RPBE//r²SCAN+rVV10 predicts that the reaction O-Mo(NtBu)2(NMe2)* + H2S → O-Mo(NtBu)2(SH)* + HNMe2 (co-reactant's ligand exchange; following O-H* + Mo(NtBu)2(NMe2)2 → O-Mo(NtBu)2(NMe2)* + HNMe2; the grafted Mo is bonded to one O of the surface) on OH-terminated α-cristobalite SiO2(101), 4.9 single SiOH/nm² (periodic surface cell, 1.63 nm²) (remark: not checked against measurements) has a ΔE_ads before reaction (negative if bound) of 0.01 eV, an E(separated products) − E(separated reactants) of -0.26 eV, a reaction energy at the most stable site found, from separated reactants to separated products of -0.57 eV, a ΔE_rxn from the separated reactants to the adsorbed products, prior to desorption of 0.46 eV and an energy needed to release the adsorbed product into the gas phase of -0.72 eV.
rev-vdW-DF2//r²SCAN+rVV10 predicts that the reaction AsH3(g) → AsH2* + H* (dissociative adsorption; AsH2 goes to the Ge atom and H to the Si atom) at the two atoms of one dimer (bare Si and bare Ge) on clean (2×1)-reconstructed Si0.5Ge0.5(001) under −2.0% epitaxial strain, matched to Si (periodic surface cell, 2.36 nm²) (remark: not checked against measurements; one random arrangement of the alloy; the adsorbed state is at another site) has a ΔE_ads before reaction (negative if bound) of -0.89 eV.
rev-vdW-DF2//r²SCAN+rVV10 gives the reaction GeH3SiH3(g) + H* → SiH3* + GeH4(g) (exchange with a surface group; the molecule's Si atom gives one of its own H atoms to the leaving group, and takes the surface's) at a surface Si atom on H:Si(110) surface (slab area 1.25 nm² per cell) (remark: not checked against measurements) a pre-reaction adsorption energy (negative = energetically favorable) of -0.26 eV, a net energy change from isolated reactants to isolated products of -0.10 eV, an energy of the adsorbed products relative to the separated reactants, prior to desorption of -0.27 eV and an energy change on desorption of the product molecule (adsorbed → gas) of 0.17 eV.
r²SCAN+rVV10 predicts that the reaction N-HfCl3* + NH3 → N-HfCl2(NH2)* + HCl (co-reactant's ligand exchange; following N-H* + HfCl4 → N-HfCl3* + HCl; the grafted Hf is bonded to one N and three NH2 of the surface) on β-Si3N4(0001) with 6.0 NH2 and 6.0 NH per nm² (1.50 nm² cell) (remark: not checked against measurements) has a ΔE_ads before reaction (negative if bound) of -0.52 eV, an E(separated products) − E(separated reactants) of 1.21 eV, a ΔE_rxn from the separated reactants to the adsorbed products, prior to desorption of 0.66 eV and an energy needed to release the adsorbed product into the gas phase of 0.55 eV.
rev-vdW-DF2//r²SCAN+rVV10 gives the reaction BH3(g) → BH2* + H* (dissociative adsorption; BH2 goes to the C atom and H to the Si atom) at an atom of a step's edge and a top atom bonded to it (bare C and bare Si) on otherwise H-covered 4H-SiC(0001) with bilayer steps (2.62 nm² cell) (remark: not checked against measurements; the adsorbed state is at another site) a ΔE_ads before reaction (negative if bound) of -1.10 eV.